Ca2AlSbO6 (space group P2_1/c, #14) was studied in r2SCAN, where its ΔE(VB1–VB2) equals 0.00 eV.

Within r2SCAN+rVV10 shifted to the HSE06 gap, C13H13Cl2NO (space group P21) is found to have a long-wavelength index of refraction of 1.75, an ε∞ of 3.06, a refractive index at 589 nm of 1.78, a long-wavelength Δn of 0.090, a 589 nm birefringence of 0.103 and an Abbe number of 28.

Within r2SCAN, LaY4Al2 (space group R-3m, #166) is found to have a mean La Bader volume of 27.5 Å^3, a mean Y Bader volume of 23.9 Å^3 and a mean Al Bader volume of 38.0 Å^3.

Within r2SCAN+U, Sr3Cr2ZrO9 (space group C2, #5) is found to have a mean Bader charge on strontium atoms of 1.63 e, a mean Bader charge on chromium atoms of 2.10 e, a mean Bader charge on zirconium atoms of 2.59 e and a mean Bader charge on oxygen atoms of -1.30 e.